DFT results

Ta<sub>3</sub>N<sub>5</sub> with an amorphous structure, one H2 molecule; PBE0-D3(BJ) on r2SCAN+rVV10 geometries (remark: not checked against measurements; a learned potential made the glass; for the intact gas, which may also react with the glass); energy of solution at the energetically preferred site (w.r.t. the free gas, negative means bound, median of 5 model cells) 0.09 eV
bare Si(100), with buckled dimers (p(2×2)), band of the symmetric N-C stretch of CH3 bonded to N (the lower in wavenumber of 2 such; one mode per cell) at the reacting site after the step HfCp(NMe2)3 → Hf(C5H5)(NMe2)2* + NMe2*, 1.2 nm² cell; PBEsol (remark: not checked against measurements; the product may have lower forms; rough, from few k-points); I<sub>IR</sub> per cell (in-plane, x + y) 88 km/mol
clean AlN(0001)-2×2 with Al adatoms, reaction N2H4(g) → NH2* + NH2* (dissociative adsorption; NH2 goes to the Al adatom and NH2 to the Al rest atom) at an adatom and the nearest rest atom (bare Al and bare Al), 1.00 nm² cell; r2SCAN+rVV10; zero-point energy correction to the transition-state energy relative to the separated reactants -0.01 eV; ΔE<sub>ZPE</sub> of the product state, referenced to the separated reactants -0.04 eV
neutral 180° domain wall in monolayer GeS of the SnS type, at +2% strain along the armchair axis with the other axis held, started between two rows, two walls per 10 cells; r2SCAN+rVV10 (remark: not checked against measurements; the wall may be at a saddle, and functionals differ widely); wall line energy γ<sub>DW</sub> (negative values indicate a preference for stripes) 172.58 meV/Å; w<sub>DW</sub> from the steepest inter-row gradient 2.0 Å; ratio of the peak polar displacement between domain walls to that of the monodomain layer 1.04
low-cristobalite SiO<sub>2</sub>(101) with 4.9 single silanol groups per square nanometre, reaction O-AlH2(NMe3)* + O3 → O-AlH(NMe3)(OOOH)* (oxidant's insertion; following O-H* + AlH3(NMe3) → O-AlH2(NMe3)* + H2; the grafted Al is bonded to one O of the surface), 1.63 nm² slab cell; r2SCAN+rVV10 (remark: not checked against measurements; no saddle was found; one determinant describes ozone poorly; the barrier from the intact adsorbed state is unknown); energy barrier measured from the start of the path 0.00 eV
Y-doped InP (F-43m, 6.25% of In sites substituted, 1.2×10²¹ cm⁻³), ordered doping with neutral centers, lattice parameters constrained to undoped r2SCAN+rVV10 values, excluding spin-orbit coupling; TASK on r2SCAN geometries (remark: not checked against measurements); mean energy of the lowest Y d level in the conduction band above the valence band edge 3.09 eV; onset of the lowest Y d-derived states in the conduction band above the valence band maximum 2.70 eV; top of the lowest resonant Y d band in the CB, measured from the VBM 3.44 eV; occupancy of the lowest-energy Y d-like state in the CB 0.0 %; fraction on Y of the lowest Y d level in the conduction band 35 %
gas-phase oxidative addition of SiH<sub>2</sub>Cl<sub>2</sub> to CoCl<sub>2</sub> to form Co(SiH<sub>2</sub>Cl)Cl<sub>3</sub>; PBE0-D3(BJ)//ωB97X-D3(BJ) (remark: the same calculation in ωB97M-V missed its lab check on transition metals' reaction enthalpies; a species has a lower, rearranged form; a species is a high-lying sextet, not what would really form); enthalpy of reaction at 298 K 240.8 kJ mol⁻¹
amorphous indium gallium zinc oxide (In:Ga:Zn = 10:1:1 in atomic ratio) with interstitial chlorine; HSE06 (remark: a learned potential made the glass; not checked against measurements; a lower hop is often missed; one hop doesn't show how mobile it is); standard deviation over sites of the lowest single-hop barrier for Cl migration, charge -1 0.65 eV
the aqueous equilibrium [MoO2(C2O4)2]²⁻ + C2H2O4 ⇌ [MoO2(C2HO4)2(C2O4)]²⁻, ligand, in any protonation state: oxalate; ωB97M-V/SMD//B3LYP-D4 with no outer waters (remark: not checked against measurements, and ωB97M-V/SMD's mean absolute error on binding constants is 9.3 log units); log K value for the reaction at 25 °C -4.3; standard reaction Gibbs energy at 25 °C 24.4 kJ mol⁻¹
gas-phase oxidative addition IrCp(CO) + HBr → IrHCpBr(CO); ωB97M-V//ωB97X-D3(BJ) (remark: this method missed its lab check on activation energies; strong spin-orbit coupling is left out); 298 K activation enthalpy for the triplet channel measured from the separated-reactant asymptote -23.1 kJ mol⁻¹
dissociation of adsorbed Al(CH<sub>2</sub>CHCH<sub>2</sub>)Cl into Al(CH<sub>2</sub>CHCH<sub>2</sub>)* and Cl* on Al-terminated Ni<sub>2</sub>Al<sub>3</sub>(10-11); harmonic transition-state theory on RPBE//rev-vdW-DF2; log10(k<sub>f</sub>/s⁻¹) at 200 °C 10.4; log10(k<sub>f</sub>/s⁻¹) at 300 °C 10.8; log10(k<sub>f</sub>/s⁻¹) at 400 °C 11.0; log10 of the reverse rate coefficient in s⁻¹ per surface site at 300 °C, for unit coverages of the reacting species 9.7
NTi [Fm-3m], ordered alloy with S substituting for 1 of 8 N atoms, neutral Ti8N7S cell of symmetry Fm-3m, in tension along [100], other stresses relaxed; RPBE; true axial stress σ<sub>t</sub> under 15% tensile strain 24.4 GPa; true axial stress σ<sub>t</sub> under 17.5% tensile strain 24.2 GPa; true axial stress σ<sub>t</sub> under 20% tensile strain 23.6 GPa
Al/Ru-terminated RuAl(110) with adsorbed RuF; optB88-vdW//rev-vdW-DF2 (remark: the same calculation in rev-vdW-DF2 missed its lab check); E<sub>form</sub> (ref. Ru(s), HF(g), H<sub>2</sub>(g)) 0.31 eV
organosilica glass (SiCOH) with Si:CH3 = 3:1 (model composition Si<sub>30</sub>C<sub>10</sub>O<sub>55</sub>H<sub>30</sub>), reaction Si-CH3 + HBr → Si-Br + CH4 of one molecule with one Si-CH3 bond, one bond chosen as representative, 1.83 Å long, coordination 3 O + 1 C at the attacked Si and 3 H + 1 Si at the leaving C, angles to the bond at that C 110°, 110°, 112°; rev-vdW-DF2 on r2SCAN+rVV10 geometries (remark: not checked against measurements; the glass is a bond-switching model); energy of the unreacted molecule adjacent to the bond vs. the isolated molecule and guest-free glass 0.11 eV
gallium dangling bond back-bonded to three N atoms with an O atom added, near the interface of Al<sub>2</sub>O<sub>3</sub> on Al<sub>0.25</sub>Ga<sub>0.75</sub>N(0001), depth 0.8 Å in the Al<sub>0.25</sub>Ga<sub>0.75</sub>N, Ga-polar (0001) face against Al<sub>2</sub>O<sub>3</sub>, interface 1; TASK (remark: one site in one model; a lower structure may be missing; the passivant also bonds to other atoms; the same calculation in HSE06 missed its lab check); ε(+1/0) − E<sub>VBM</sub>, Al<sub>0.25</sub>Ga<sub>0.75</sub>N 0.09 eV; ε(0/-1) − E<sub>VBM</sub>, Al<sub>0.25</sub>Ga<sub>0.75</sub>N 0.49 eV
amorphous InGaZnO_x (In/Ga/Zn molar ratio 3/2/1), Ga atom (bonded to 4 O at 1.79 to 1.93 Å), pristine, quenched model 4; r2SCAN with semicore states (remark: such values missed their lab check; a learned potential made the glass); gallium-71 quadrupolar coupling C_Q 23.8 MHz